Computed values

Crystal & Space group & Method & Result \\
\hline
KSrNb2O6F & Immm, No. 71 & r2SCAN & bulk over shear modulus 1.85; longitudinal sound speed 5.56 km/s; transverse sound speed 3.12 km/s; mean sound speed 3.47 km/s; Debye temperature 418 K; minimum lattice thermal conductivity 1.1 W/(m K) \\
Ba2Pd6SiB & R-3m, No. 166 & r2SCAN & formation energy -0.6 eV/atom \\
U3Np2P2 & C2/m, No. 12 & r2SCAN & band centre from the Fermi level (filled shells, Np 5f) -0.98 eV; electrons per atom (filled shells, P 3p) 3.1; band centre from the Fermi level (filled shells, P 3p) -3.64 eV \\
Hf4MoS & C2/m, No. 12 & r2SCAN & permittivity at 633 nm (ε1) 7.5; permittivity at 633 nm (ε2) 24 \\
Rb4SbBr & C2/c, No. 15 & r2SCAN+rVV10 & nearest neighbours (Rb–Br) 3.43 Å; nearest neighbours (Rb–Sb) 3.64 Å \\
La8RuRh2Pt & P2/m, No. 10 & r2SCAN & states at the Fermi level 0.87 per eV per atom \\
Gd2HfN3 & P-3m1, No. 164 & r2SCAN & sizes of spin moments (with spin-orbit coupling, Gd) 6.87 μB \\
V3Mo8 & C2/m, No. 12 & r2SCAN & states at the Fermi level 0.51 per eV per atom \\
Ba2PdAuSb2 & P-6m2 & r2SCAN+rVV10 & field gradient Vzz (Ba) -3.37 ×10²¹ V/m²; field gradient's asymmetry (Ba) 0.00; quadrupole coupling size (Ba) 19.2 MHz; highest NQR line (Ba) 9.60 MHz; field gradient Vzz (Pd) 5.88 ×10²¹ V/m²; field gradient's asymmetry (Pd) 0.00 \\
CsYHgF6 & Imma, No. 74 & r2SCAN & theoretical band gap 3.2 eV \\
SnVS2 & R-3m, No. 166 & r2SCAN & sizes of spin moments (with spin-orbit coupling, V) 1.47 μB \\
Lu2(CN2)3 & R32 & r2SCAN shifted to the HSE06 gap & refractive index at long wavelengths 1.93; electronic permittivity 3.74; refractive index at 589 nm 1.99; birefringence at long wavelengths 0.587; birefringence at 589 nm 0.650; Abbe number 25 \\